the study of doping limits (r2SCAN, against HSE06's band edges) predicts that LiGaSi2O6 [C2/c] has an n-type Fermi-level pinning position below the conduction band edge of 1.58 eV and an EF − EV at the p-type doping limit of 1.64 eV.
the study of doping limits (r2SCAN, against HSE06's band edges) predicts that CaO₆V₂ [Pbcn] has an n-type Fermi-level pinning position below the conduction band edge of 0.55 eV and an EF − EV at the p-type doping limit of 1.70 eV.
the study of doping limits (r2SCAN+rVV10, against HSE06's band edges) gives GeTe₄Zr [Cmc2₁] an n-type Fermi-level pinning position below the conduction band edge of -0.31 eV, an EF − EV at the p-type doping limit of -0.62 eV and a larger of the n-type and p-type doping limits of -0.31 eV.
the study of doping limits (r2SCAN+rVV10, against HSE06's band edges) gives Er₂S₂Te [Pnma] an n-type Fermi-level pinning position below the conduction band edge of -1.00 eV.
the study of doping limits (r2SCAN, against HSE06's band edges) gives Mg₈N₆Zn [C2/m] an n-type Fermi-level pinning position below the conduction band edge of 0.23 eV.
the study of doping limits (r2SCAN+rVV10, against HSE06's band edges) predicts that HgMg₂Se₃ [Cc] has an n-type Fermi-level pinning position below the conduction band edge of -0.06 eV, an EF − EV at the p-type doping limit of 0.32 eV and a larger of the n-type and p-type doping limits of 0.32 eV.
the study of doping limits (r2SCAN, against HSE06's band edges) predicts that ClErO₃Ti [C2/m] has an n-type Fermi-level pinning position below the conduction band edge of -0.21 eV and an EF − EV at the p-type doping limit of 1.37 eV.
the study of doping limits (r2SCAN+rVV10, against HSE06's band edges) predicts that N₃TaZn₂ [Cmc2₁] has an n-type Fermi-level pinning position below the conduction band edge of 0.295 eV and an EF − EV at the p-type doping limit of 1.22 eV.